Calculated properties

Q: What does TASK on r2SCAN+rVV10 geometries give for 2H-WSe2 (P63/mmc) with V on 12.5% of the W sites (2.0×10²¹ cm⁻³) (bulk layered crystal, periodic array of neutral dopants, at the undoped r2SCAN+rVV10 lattice, no spin-orbit coupling) (remark: not checked against measurements)?
A: The centroid of the majority-spin V d resonance in the valence band relative to E_VBM is -0.94 eV, the bottom of the majority-spin V d level in the valence band (above the valence band edge) is -1.24 eV, the majority-spin V d level top in the VB, measured from the VBM is -0.35 eV, the electron occupancy of the resonant majority-spin V d level in the valence band is 99 % and the share on V of the majority-spin V d level in the valence band is 34 %.